Computed values

## Ge6MoZr2 (C222)
r²SCAN results
mean ε2 over 800–2500 nm (interband only, no Drude term): 35

## Nb2Ni2Pt (P4/mbm)
r²SCAN results
mean ε2 over 800–2500 nm (interband only, no Drude term): 33

## Cu2Ge2LaSc (P-3m1)
r²SCAN results
mean ε2 over 800–2500 nm (interband only, no Drude term): 21

## CrIrNiW (Pmmm)
r²SCAN results
mean ε2 over 800–2500 nm (interband only, no Drude term): 41

## niobium arsenide (P6_3/mmc)
r²SCAN results
mean ε2 over 800–2500 nm (interband only, no Drude term): 44

## Mg3Pd2Au2 (C2/m)
r²SCAN results
mean ε2 over 800–2500 nm (interband only, no Drude term): 32

## IrNbNiRu (Pmmm)
r²SCAN results
mean ε2 over 800–2500 nm (interband only, no Drude term): 39

## CoNi2Pt (I-4m2)
r²SCAN results
mean ε2 over 800–2500 nm (interband only, no Drude term): 44

## Al8NiSc2 (P4/mmm)
r²SCAN results
mean ε2 over 800–2500 nm (interband only, no Drude term): 23

## Ba3Au4Sb4 (Immm)
r²SCAN+rVV10 results
mean ε2 over 800–2500 nm (interband only, no Drude term): 19

## CuIrZr4 (P4/mmm)
r²SCAN results
mean ε2 over 800–2500 nm (interband only, no Drude term): 49

## Au5Y (Cm)
r²SCAN results
mean ε2 over 800–2500 nm (interband only, no Drude term): 39

## Au9Zr (C2/m)
r²SCAN results
mean ε2 over 800–2500 nm (interband only, no Drude term): 44

## vanadium diantimonide (I4/mcm)
r²SCAN results
mean ε2 over 800–2500 nm (interband only, no Drude term): 34

## MnO4Rh (I4_1md)
r²SCAN+U results
mean ε2 over 800–2500 nm (interband only, no Drude term): 11

## PaCrAl (C2/m)
r²SCAN results
mean ε2 over 800–2500 nm (interband only, no Drude term): 45